Computed values

crystal  symmetry  experimental value  functional  calculated energy gap [eV]
Ba<sub>2</sub>BiBrCl<sub>6</sub>  Immm  -  r²SCAN+rVV10  2.46
Bi<sub>2</sub>CoHf<sub>6</sub>  P-62m  -  DFT (r2SCAN)  0.00
Cs<sub>3</sub>F<sub>5</sub>Pd  P4/mbm  -  hybrid DFT (HSE06)  4.72
Pb2(BO3)F  P1  -  hybrid DFT (HSE06)  4.13
Pb2HgI6  P-1  -  hybrid DFT (HSE06)  2.38
Cl<sub>7</sub>Cs<sub>3</sub>Hg<sub>2</sub>  I4/mmm  -  hybrid DFT (HSE06)  1.55
K2SiAs2  Ibam  -  r²SCAN+rVV10  1.30
AsRuSc  P-62m  -  DFT (r2SCAN)  0.00
BiBr<sub>2</sub>F  Immm  -  optB86b-vdW  2.66
TiO<sub>2</sub> (titanium dioxide)  Cmmm  TiO2 (anatase, I41/amd): band gap 3.25 eV  DFT (r2SCAN)  2.04
N<sub>2</sub>Na<sub>3</sub>O<sub>2</sub>Re  Fmm2  -  an optimally tuned hybrid with spin-orbit coupling  5.21
Bi<sub>2</sub>IInSe<sub>4</sub>  R3m  -  r²SCAN+rVV10  1.02